According to rev-vdW-DF2, SiH3 adsorbed on Si-terminated tetragonal MoSi2(112) precovered with 3.6 (Cp) per nm² (A = 1.65 nm²) (remark: the layer rearranges into a higher form than its reference, and a lower one may exist; the search may have missed a lower arrangement of the layer) has a minimum Si(ads)-Si(surf) bond distance of 2.46 Å, a shortest Si-Mo distance (adsorbate Si, surface Mo) of 2.50 Å, a shortest H-Si distance (adsorbate H, surface Si) of 1.67 Å and a maximum Si–H bond distance in the adsorbate of 1.74 Å. According to rev-vdW-DF2, SiH3SiH2 adsorbed on Si-terminated tetragonal WSi2(112) precovered with 4.0 N(CH3)2 per nm² (1.24 nm² cell) has a minimum Si(ads)-Si(surf) bond distance of 2.39 Å, a maximum Si–H bond distance in the adsorbate of 1.50 Å and a d(Si–Si) in the adsorbate of 2.36 Å. At the rev-vdW-DF2 level, SiH3SiH2SiH2 adsorbed on Si-terminated PtSi(011) (axes b < a < c) precovered with 3.8 CH2CHCH2 per nm² (A = 1.58 nm²) shows a minimum Si(ads)-Si(surf) bond distance of 2.37 Å, a maximum Si–H bond distance in the adsorbate of 1.50 Å and a d(Si–Si) in the adsorbate of 2.35 Å. According to rev-vdW-DF2, SiH₂CH₃ on Ni/Si-terminated NiSi(111) with 2.6 preadsorbed Si atoms per nm² (A = 1.16 nm²) has a minimum Si(ads)-Si(surf) bond distance of 2.36 Å, an intra-adsorbate C–H bond length of 1.10 Å, an intra-adsorbate C–Si bond length of 1.88 Å and an intra-adsorbate Si–H bond length of 1.50 Å. According to rev-vdW-DF2, SiHI adsorbed on Ru/Si-terminated CsCl-type RuSi(110) precovered with 14.4 Si per nm² (0.97 nm² cell) (remark: the surface itself rearranges) has a minimum Si(ads)-Si(surf) bond distance of 2.32 Å, an intra-adsorbate Si–H bond length of 1.50 Å and an intra-adsorbate Si–I bond length of 2.49 Å. According to rev-vdW-DF2, SiH2CH3 adsorbed on Si-terminated TaSi2(10-12) precovered with 15.7 F per nm² (1.53 nm² cell) (remark: the surface itself rearranges; the layer rearranges into a lower form than its reference; the layer has a lower arrangement that the search missed; the search may have missed a lower arrangement of the layer; may include a further rebuilding of the surface) has a minimum Si(ads)-Si(surf) bond distance of 2.40 Å, an intra-adsorbate C–H bond length of 1.10 Å, an intra-adsorbate C–Si bond length of 1.87 Å and an intra-adsorbate Si–H bond length of 1.50 Å.